Crystal	Case	Functional	Remark	Result
pristine Pt(111)	surface Pt atom (bonded to 9 Pt, and to Cl of the adsorbate; 0.1 Å above the adsorbate-free surface's top heavy atom) beside reacted ClF3 (split into ClF (on Pt) and 2 × F (on Pt)), areal coverage of 0.94 per square nanometer	r2SCAN ΔSCF on r2SCAN+rVV10 geometries	its lab check passed, but had no case like this; other products may be lower	core-level Pt 4f7/2 binding energy (from the Fermi level, calibrated to one measured line) 71.23 eV; core-level Pt 4f7/2 binding-energy shift (relative to the substrate's own line) 0.17 eV; initial-state part of the Pt 4f7/2 shift (relative to the substrate's own line) 0.09 eV; final-state (screening) part of the Pt 4f7/2 shift (relative to the substrate's own line) 0.08 eV
clean β-Si3N4(0001) surface	Pt atom (bonded to 5 C, and to N of the surface) of intact adsorbed Pt(MeCp)Me3, areal coverage of 0.67 per square nanometer	r2SCAN ΔSCF on r2SCAN+rVV10 geometries	its lab check passed, but had no case like this; the surface is metastable, as it has a lower form; partly dissociated, with a bond stretched by over 18%; its calibration, in a metal, may not carry over; at best metastable, as a reacted form is lower; less sure for a transition metal in a compound	core-level Pt 4f7/2 binding energy (from the vacuum level of the adsorbate-free surface, calibrated to one measured line) 79.63 eV